Simulation summary

Formula	Space group	Case	Method	Remark	Formation energy E_f [eV]
Cu3In2	P-3m1	neutral vacancy on the Cu sublattice (11-fold site), 45-atom host supercell, Cu-rich regime	vdW-DF2	doubtful: it includes the strain energy of another functional's geometry	-0.72
Ga3AlNAs3	Pm	neutral vacancy on the Ga sublattice (site 2 of 3), relative to the pure elements, supercell of 32 atoms	SevenNet-l3i5 (machine-learned potential)	-	1.60
Sc6BSe5	C2/m	neutral Se self-interstitial, relative to the pure elements, supercell of 36 atoms	PET-OMat-S (machine-learned potential)	-	2.24
Sn2GeSiO8	Imm2	neutral vacancy on the O sublattice (site 1 of 4), relative to the pure elements, supercell of 36 atoms	SevenNet-0 (machine-learned potential)	-	3.74
MnAl5	P-62m	neutral vacancy on the Mn sublattice, 36-atom host supercell, Mn-rich regime	BEEF-vdW	doubtful: it includes the strain energy of another functional's geometry	2.79
Ge2Si5	I-4m2	neutral vacancy on the Ge sublattice (site 1 of 2), 70-atom host supercell, Ge-rich regime	PET-OMat-S (machine-learned potential)	-	2.81
MgCd2HgS4	Pm	neutral H in an interstitial position, relative to the pure elements, supercell of 32 atoms	PBEsol	-	1.27
Al4CN2O	I-42m	neutral vacancy on the C sublattice, relative to the pure elements, supercell of 40 atoms	HSE06	doubtful: it includes the strain energy of another functional's geometry	4.13
Be2La2O5	C2/c	neutral H in an interstitial position, relative to the pure elements, supercell of 36 atoms	r2SCAN+D3(BJ)-ATM	-	2.12
CaYPd6	P-6m2	neutral Y self-interstitial, relative to the pure elements, supercell of 24 atoms	HSE06	doubtful: it includes the strain energy of another functional's geometry	2.04
Mg2Ga2S5	P-3m1	neutral Ga vacancy, 36-atom cell, from the pure elements	r2SCAN+D3(BJ)	-	5.33
SrScCuTe3	Cmcm	neutral vacancy on the Cu sublattice, relative to the pure elements, supercell of 36 atoms	MACE-MPA-0 (machine-learned potential)	-	0.11
SrAgBiSe3	P2_1/m	neutral vacancy on the Se sublattice (next to 1 Ag, 2 Bi and 3 Sr), relative to the pure elements, supercell of 24 atoms	PET-MAD-S 1.6 (machine-learned potential)	-	2.28
Sc2IrCu	Fm-3m	neutral vacancy on the Cu sublattice, relative to the pure elements, supercell of 32 atoms	r2SCAN+SOC	-	0.45
Mo2CoNi	I4/mmm	neutral Ni vacancy, 32-atom cell, from the pure elements	PBEsol	-	2.45
YbIr2	Fd-3m	neutral vacancy on the Yb sublattice, 24-atom host supercell, Yb-rich regime	PBEsol	-	4.78
Cd5Zn2S7	Cm	neutral Cd vacancy (site 3 of 5), 28-atom cell, from the pure elements	r2SCAN	-	4.49
Pt3S2Se2Te2	C2/m	neutral Pt self-interstitial, relative to the pure elements, supercell of 27 atoms	TM	doubtful: it includes the strain energy of another functional's geometry	1.51
GeSi6C	Pmm2	neutral vacancy on the Si sublattice (site 4 of 6), relative to the pure elements, supercell of 32 atoms	rev-vdW-DF2	doubtful: it includes the strain energy of another functional's geometry	2.18
RuNiCu	P3m1	neutral Ni-on-Cu antisite defect, relative to the pure elements, supercell of 27 atoms	PBEsol	-	-0.05
In3SbSe2	I4/mmm	neutral Se-on-Sb antisite defect, relative to the pure elements, supercell of 30 atoms	r2SCAN+SOC	-	-0.75
Sb4STe5	-	neutral vacancy on the Sb sublattice (next to 2 S and 4 Te) in a sheet, relative to the pure elements, supercell of 40 atoms	HSE06	doubtful: it includes the strain energy of another functional's geometry	1.84
Ni2HfGe2	I4/mmm	neutral Ge-on-Ni antisite defect, relative to the pure elements, supercell of 25 atoms	PET-OMat-S (machine-learned potential)	-	2.18
InGa3P3As	Amm2	neutral P-on-In antisite defect, relative to the pure elements, supercell of 32 atoms	AM05	doubtful: it includes the strain energy of another functional's geometry	2.17
TiTa2Nb6	C2/m	neutral Ti vacancy, 36-atom cell, from the pure elements	r2SCAN+SOC	doubtful: it includes the strain energy of another functional's geometry	2.98
Ti3Al2	R-3m	neutral C in an interstitial position, 35-atom host supercell, Ti-rich regime	PET-OMat-S (machine-learned potential)	-	-0.31
Ti4Rh3	R-3	neutral vacancy on the Ti sublattice (next to 7 Rh and 1 Ti), 28-atom host supercell, Rh-rich regime	r2SCAN	-	0.71
Fr2AsCl5	I4mm	neutral vacancy on the Fr sublattice, relative to the pure elements, supercell of 32 atoms	r2SCAN+rVV10	doubtful: it includes the strain energy of another functional's geometry	5.34
CaH2O2	P2_1/c	neutral vacancy on the H sublattice (site 2 of 2), relative to the pure elements, supercell of 40 atoms	SevenNet-l3i5 (machine-learned potential)	-	2.65
In3AlAs4	R-3m	neutral Al-on-As antisite (next to 6 In), 32-atom cell, from the pure elements	PET-OMAD-S (machine-learned potential)	-	0.81
Y5AgCu2	I4/mcm	neutral Cu vacancy, 32-atom cell, from the pure elements	PBEsol	-	1.02
Ta2Nb5	I4/mmm	neutral vacancy on the Ta sublattice, 35-atom host supercell, Nb-rich regime	r2SCAN	-	3.03